Calculated properties

Compound	Space group	System	Method	Computed band gap [eV]	lab value
BiGe₂SbSe₅	P3m1, #156	-	HSE06	0.6	-
InNbS₄	R3̄m, #166	at 10 GPa	PBEsol	0.0	-
germanium(II) sulfide	-	2D sheet, same cell size and shape as SnS	HSE06@PBE	2.2	-
Ge₂BiSb₃Te₈	C222, #21	-	PBEsol	0.0	-
rocksalt lithium chloride	-	under uniaxial strain of -2% in the [111] direction	PBEsol	6.1	unstrained LiCl (rock salt, Fm-3m): band gap = 9.4 eV (mostly low-temperature values)
GeSi3	Cm	-	LDA	0.5	-
NbWAl₁₀	P312, #149	(0001) in-plane biaxial strain of +3%, no out-of-plane cell relaxation	PBE	0.0	-
BiSb₃SeTe₅	-	2D sheet	PBE	0.8	-